Computed values

r²SCAN run on Co6Ni5Ir in Cmmm finished: mean Bader basin volume (Co) = 10.4 Å³, mean Bader basin volume (Ni) = 10.8 Å³, mean Bader basin volume (Ir) = 16.2 Å³
r2SCAN+U run on CaLaFe2O6 in Pmn21 finished: mean Bader basin volume (Ca) = 11.6 Å³, mean Bader basin volume (La) = 17.0 Å³, mean Bader basin volume (Fe) = 7.0 Å³, mean Bader basin volume (O) = 12.1 Å³
r²SCAN run on Ce(IO3)3 in P21/c finished: mean Bader basin volume (Ce) = 17.3 Å³, mean Bader basin volume (I) = 16.5 Å³, mean Bader basin volume (O) = 15.3 Å³
r²SCAN run on Cu5Au6Ga in P2/m finished: mean Bader basin volume (Cu) = 11.1 Å³, mean Bader basin volume (Au) = 18.5 Å³, mean Bader basin volume (Ga) = 11.6 Å³
r²SCAN run on La4In in I4/m finished: mean Bader basin volume (La) = 31.7 Å³, mean Bader basin volume (In) = 39.5 Å³
r²SCAN run on MgRh3Al2 in P4/mmm finished: mean Bader basin volume (Mg) = 5.0 Å³, mean Bader basin volume (Rh) = 22.2 Å³, mean Bader basin volume (Al) = 5.1 Å³
r²SCAN run on La3Ni4Al7 in C2/m finished: mean Bader basin volume (La) = 21.4 Å³, mean Bader basin volume (Ni) = 23.1 Å³, mean Bader basin volume (Al) = 14.2 Å³
r²SCAN run on Fe7Ni5 in Cmmm finished: mean Bader basin volume (Fe) = 11.2 Å³, mean Bader basin volume (Ni) = 11.7 Å³